GeH3Br (space group Cmc21) / PBEsol+D3(BJ) / mean electron effective mass 0.39 m_e
Zn3SSeTe (space group Imm2) / BLYP+D3(BJ) / mean electron effective mass 0.11 m_e
C$_{18}$H$_{12}$N$_{4}$ (space group P-1, No. 2) / HSE06+D3 / mean electron effective mass 1.61 m_e
Zn$_{3}$Mg$_{3}$Se$_{5}$Te (space group P3m1, No. 156) / HLE16 / mean electron effective mass 0.25 m_e
SnK$_{2}$MgS$_{4}$ (space group P-42m, No. 111) / LDA / mean electron effective mass 0.31 m_e
PbRhHfLi (space group F-43m, No. 216) / r²SCAN (remark: doubtful) / mean electron effective mass 2.05 m_e
ZrPbO$_{3}$ (space group Pbam, No. 55), under biaxial strain of +1% in the (001) plane / r²SCAN+rVV10 / mean electron effective mass 0.38 m_e
ordered Rb$_{0.5}$Na$_{0.5}$PbSb$_{0.25}$As$_{0.75}$ (space group Cm, No. 8) / PBEsol (remark: doubtful: the gap is so narrow that the bands may be inverted) / mean electron effective mass 0.24 m_e